Simulation summary

According to DFT (r2SCAN), the Sn5As6 (0001) surface (P3m1) (remark: perhaps lowered by a distortion) has a surface formation energy of 0.34 J/m².
At the r2SCAN+rVV10 level, the (210) surface of CsNO3 (Pnma) shows a surface formation energy of 0.29 J/m².
At the DFT (r2SCAN) level, the Ir5B2P (103) surface (I4/mcm) (remark: perhaps lowered by a distortion) shows a surface formation energy of 1.43 J/m².
According to DFT (r2SCAN), the AlScSF4 (101) surface (P4/mmm) has a surface formation energy of 0.66 J/m².